Simulation summary

At the DFT-HSE06 level, Hf incorporated on the Si sublattice (Hf<sub>Si</sub>) in GeSi<sub>3</sub> [P-4m2] (ordered alloy, 2g site coordinated by 2 Si and 2 Ge, mean distance 2.38 Å) shows a minimum Hf–Ge interatomic distance in charge state 0 of 2.61 angstrom and an off-center distance of the Hf dopant, charge state 0 of 0.02 angstrom.